Simulation summary

1. bare Si(111), with adatoms and rest atoms (2×2), one impact of a neutral 25 eV Ar atom, straight down the normal, aimed 1.28 Å off the Si atom sitting 1.3 Å below the top and 1.35 Å off the Si atom sitting 1.8 Å below the top, slab at 0 K: r2SCAN+rVV10 on r2SCAN geometries (remark: not checked against measurements; not converged with the k-mesh; one trajectory, not a mean) residual energy change ΔE (relaxed slab and departed species at rest minus unperturbed slab and free projectile) 4.86 eV